formula  symmetry  theory  result
Zr2GaMn2YN6  Cm  r2SCAN  compression modulus 164 GPa
MnTi15C8  R3m  PBEsol  heat of formation -0.65 eV/atom
Fe14O19(OH)4·H2O  C2  r2SCAN+U+rVV10  calculated minimum vertical gap between the valence and conduction bands 2.36 eV
CoNiCa2N2  Pmmm  PBEsol  calculated density 4.37 g/cm³; E_compound − E_competing phases 4 meV per atom; N(EF) 0.46 per eV per atom